DFT results

Q: What does HSE06 give for the trigonal Ru5Ni3(11-20) surface [P3m1] (6.6 Å slab) (remark: doubtful: it includes the strain energy of another functional's geometry)?
A: The surface energy per unit area is 3.11 J m⁻².

Q: What does LDA give for the cubic KVCl6(110) surface [F-43m] (13.6 Å slab)?
A: The IP is 7.31 eV.

Task: estimate the PBEsol result for TaNb2Mo3 [P4/mmm] (remark: without LO-TO splitting).
Answer: top zone-centre optical mode 256 cm⁻¹

Q: What does PBEsol give for P at the Te position in orthorhombic Y2Se2Te [Immm] (1 out of 7)?
A: The net μ_spin per cell is 1 Bohr magnetons and the largest on-site spin moment is 0.517 Bohr magnetons.

Task: estimate the r2SCAN result for Ni at the Pd position (site 2 of 4) in tetragonal WPd9Zn2 [P4/mmm] (1 out of 36).
Answer: unit cell dimension a 3.866 angstrom, c lattice constant 11.72 angstrom, mean dopant-site bond length (CN = 12) 2.694 angstrom and relative change in volume per atom -0.468 %

Q: What does SevenNet-l3i5 (machine-learned potential) give for monoclinic SrCaMg4O6 [C2/m]?
A: The average volume per atom is 12.2 Å³ per atom.

Q: What does r2SCAN give for the hexagonal TiNi2(10-10) surface [P6_3/mmc] (8.1 Å slab)?
A: The electronic density of states near the Fermi level (within about 0.2 eV) is 1.297 states/eV per atom.

Q: What does r2SCAN give for the (010) surface of Y2ScAu [Imm2] (7.6 Å film)?
A: The electronic density of states near the Fermi level (within about 0.2 eV) is 1.595 states/eV per atom.

Task: estimate the rev-vdW-DF2 result for 1T-niobium disulfide.
Answer: average volume per atom 19.0 Å³ per atom

Q: What does PBEsol give for cubic Rb2NaMgF6 [Fm-3m]?
A: The electronic density of states near the Fermi level (within about 0.4 eV) is 1.438 states/eV per atom.

Task: estimate the rVV10 result for Fe at the Mo position in hexagonal ZrWMo2S8 [P-6m2] (1 out of 6).
Answer: substitution energy 2.74 eV

Q: What does TM give for Li at the Zn position in orthorhombic CaZnHf2N4 [Cmcm] (1 out of 4) (remark: doubtful: it includes the strain energy of another functional's geometry)?
A: The substitution energy is -0.38 eV.

Q: What does PBEsol give for a neutral S self-interstitial in triclinic Pb6SSeTe4 [P1] (vs. pure elements, 36 atoms/cell)?
A: The defect formation enthalpy ΔHf is 0.72 eV.

Q: What does vdW-DF3-opt1 give for tetragonal Ta3B2 [P4/mbm]?
A: The electronic density of states near the Fermi level (within about 0.4 eV) is 0.289 states/eV per atom.

Q: What does PBEsol give for the tetragonal Ba3ZnN2O(110) surface [P4/mmm] (5.7 Å slab)?
A: The calculated minimum direct band gap is 0.707 eV.

Task: estimate the optPBE-vdW result for cubic Cs2KMoCl6 [Fm-3m].
Answer: E_form -1.83 eV per atom

Task: estimate the vdW-DF3-opt1 result for the rhombohedral HgZn2S2Se(11-20) surface [R3m] (5.9 Å slab) (remark: doubtful: it includes the strain energy of another functional's geometry).
Answer: surface energy per unit area 0.39 J m⁻²

Task: estimate the r2SCAN result for Si at the As position (site 2 of 2) in monoclinic Ga2PAs [Cm] (x_Si = 25%).
Answer: unit cell dimension a 14.62 angstrom, unit cell dimension b 3.871 angstrom, c lattice constant 6.793 angstrom, mean dopant-site bond length (CN = 4) 2.385 angstrom and relative change in volume per atom -0.526 %

Task: estimate the r2SCAN result for a (100)-oriented film of CaScTaIr2 (~9 Å thick, outermost Ir replaced by Ru).
Answer: work function φ 3.63 eV

Q: What does TM give for the (010) surface of ZnInNO [Pmc21] (11.6 Å film) (remark: doubtful: it includes the strain energy of another functional's geometry)?
A: The surface energy per unit area is 1.75 J m⁻².

Q: What does LDA give for the stannite Ag2CdGeSe4(100) surface (8.8 Å slab)?
A: The conduction band minimum below the vacuum level is 5.13 eV.

Task: estimate the optB88-vdW result for the orthorhombic Ca4AgCuN2(010) surface [Amm2] (8.8 Å slab).
Answer: work function φ 3.14 eV

Q: What does LDA give for the (10-10) surface of Au3Ag3Al2 [P-62m] (6.3 Å film)?
A: The electronic density of states near the Fermi level (within about 0.2 eV) is 0.300 states/eV per atom.

Task: estimate the sX-LDA result for RbKMgH4 [I4mm].
Answer: calculated bandgap energy 3.68 eV

Q: What does mBEEF give for a neutral Te-on-S antisite defect in orthorhombic Mg4STe3 [Pmm2] (vs. pure elements, 32 atoms/cell)?
A: The defect formation enthalpy ΔHf is 1.03 eV.

Q: What does AM05 give for the tetragonal InGaAs2(100) surface [P-4m2] (6.2 Å slab)?
A: The IP is 4.78 eV.

Task: estimate the r2SCAN+rVV10 result for Ge at the Nb position in L12 NbRu3 [Pm-3m] (x_Ge = 25%).
Answer: electronic density of states near the Fermi level (within about 0.4 eV) 1.040 states/eV per atom

Q: What does PBEsol give for Lu at the La position in fergusonite lanthanum niobate [C2/c] (1 out of 4)?
A: The substitution energy is 0.44 eV.

Task: estimate the HSE06 result for monoclinic Rh2BiPS2 [P2_1].
Answer: calculated density 8.193 g/cc, average distance from each atom to its closest neighbor 2.330 angstrom, unit cell dimension a 5.876 angstrom, unit cell dimension b 5.887 angstrom, c lattice constant 5.980 angstrom and conventional-cell β 92.17 deg

Q: What does HSE06 give for a neutral Te vacancy (site 1 of 3) in orthorhombic Cd6STe5 [C222] (24-site supercell)?
A: The calculated widest gap in the density of states around EF is 1.637 eV and the calculated E_gap (HOMO-LUMO) is 1.637 eV.

Task: estimate the PBEsol result for a (10-11)-oriented film of Na2Li2PbSb2 (~8 Å thick, indexed on the ordered crystal's axes, outermost Li replaced by Ag).
Answer: calculated bandgap energy 0.37 eV

Task: estimate the mBEEF result for monoclinic InGa3Al2N4P2 [C2] (remark: doubtful: it includes the strain energy of another functional's geometry).
Answer: E_form -0.47 eV per atom